Calculated properties

MgCd3O4 (Pm-3m)
functional: MACE-MPA-0 (machine-learned potential)
maximum phonon frequency at Γ (simulation cell): 410.7 cm-1

Au$_2$ZnSiO$_4$ (P$\bar{3}$m1)
functional: DFT-PBE
length of lattice vector a: 2.835 angstrom
c lattice constant: 16.60 angstrom